First-principles data

Within RPBE, Co on Al sites at the (211) twin boundary in θ-CuAl₂ (one impurity atom per 0.74 nm²) (remark: not checked against measurements) is found to have a Rice-Wang strengthening energy per solute atom (positive = strengthening, negative = embrittling), solute left at its as-cleaved site of 2.30 eV.

Within r2SCAN+rVV10//rev-vdW-DF2, *NH₃ + *O → *NH₂ + *OH on the mixed Al/Co-terminated CoAl(110) surface (remark: not checked against measurements; the slab's lower magnetic state isn't used) is found to have a ΔE_r (each adsorbed species calculated separately) of 0.15 eV.

Within r²SCAN, an H atom (of a hydroxyl; nearest O at 0.979 and 2.30 Å; its O has Zn at 2.00 Å (which has 4 O), In at 2.28 Å (5 O), In at 2.42 Å (3 O)) at interstitial H (charge -1; as a hydroxyl; nearest metals Zn at 2.5 Å, Zn at 2.6 Å, In at 2.7 Å, In at 2.8 Å and Zn at 2.9 Å) in amorphous phase of In-Ga-Zn-O with 1:1:4 cation stoichiometry (remark: such values missed their lab check, which had only other elements; a learned potential made the glass; it may ionize in a larger cell; metals trap two of the electrons, and in HSE06 such forms are almost never as stable as charge +1) is found to have a ²H QCC (C_Q) of 0.262 MHz and an EFG tensor asymmetry of 0.00.

Er on Zr's site in ZrO2 (Pca21) (in the growth that favours it most, with chemical potentials relative to the elements of -8.12 eV for Er and -8.99 eV for Zr) was studied in r2SCAN with HSE06 band edges + a polaron self-interaction correction (remark: the guest's 4f shell is frozen; not checked against measurements), where its formation energy E_f of the defect with charge 0 for a Fermi level at the top of the valence band equals 1.80 eV.